Calculated properties

Calculations on Ru$_{2}$CaO$_{6}$ in No. 62 (T/K = 600) with DFT-r2SCAN yield a lattice thermal conductivity κ$_{L}$ in the a direction of 3.2 W/(m·K), a lattice thermal conductivity κ$_{l}$ in the b direction of 5.0 W/(m·K) and a κ$_{lat}$ (c axis) of 3.2 W/(m·K).
With r2SCAN+rVV10, we obtain for Cd2Sn2Sb3As in C2 (at 600 K) a lattice thermal conductivity κ$_{L}$ in the a direction of 2.0 W/(m·K), a lattice thermal conductivity κ$_{l}$ in the b direction of 2.0 W/(m·K) and a κ$_{lat}$ (c axis) of 1.9 W/(m·K).